{"compound": "Sr3RuO6", "space_group": "C2/m, monoclinic", "system": "-1.5% uniaxial strain along [100], other dimensions held", "method": "GGA-PBEsol", "net magnetization [μB/atom]": 0.20}
{"compound": "L12 titanium trialuminide", "space_group": "Pm-3m, cubic", "system": "+1.5% biaxial strain in the (001) plane, other dimensions held", "method": "EAM (force field)", "E_strained − E_unstrained [meV per atom]": 5.966, "average in-plane normal stress (+ tensile, − compressive) [GPa]": 3.643}
{"compound": "Sc2STe2", "space_group": "R-3m, rhombohedral", "system": "+0.8% biaxial strain in the (0001) plane", "method": "r2SCAN+rVV10", "average volume per atom [A^3/atom]": 26.5}
{"compound": "copper dichloride", "system": "two-dimensional crystal, +1.2% uniaxial strain in its plane, at right angles to a shortest lattice vector", "method": "HSE03", "remark": "doubtful: this k-mesh is coarse for a metal", "E_vac − E_CBM [eV]": 5.59}
{"compound": "CaAsS3", "space_group": "R-3, rhombohedral", "method": "DFT-LDA", "remark": "doubtful: it includes the strain energy of another functional's geometry", "E_f [eV/atom]": -0.94}
{"compound": "Cd5Hg3S8", "space_group": "P3m1, trigonal", "system": "-0.8% biaxial strain in the (11-20) plane", "method": "HSE06 hybrid DFT", "calculated E_g [eV]": 1.24}
{"compound": "HfVS3Te", "space_group": "P3m1, trigonal", "system": "+3% biaxial strain in the (0001) plane", "method": "GGA-PBEsol", "net magnetization [μB/atom]": 0.19}
{"compound": "Mg6Pt8ZnCd", "space_group": "Cmmm, orthorhombic", "method": "r2SCAN meta-GGA", "electronic DOS in a window of about ±0.4 eV centered on the Fermi energy [states/eV per atom]": 0.215}